Simulation summary

* BaSr₂Ti₃O₉ [P3̄m1, No. 164]: DFT (PBE) polycrystalline shear modulus in the Voigt-Reuss-Hill approximation 107.1 GPa, VRH Young's modulus 264.9 GPa, highest Γ-point phonon frequency of the simulation cell 762.9 1/cm, VRH Poisson's ratio 0.237, speed of sound (longitudinal, polycrystalline) 7.634 km s⁻¹, transverse elastic wave velocity in the polycrystal 4.483 km s⁻¹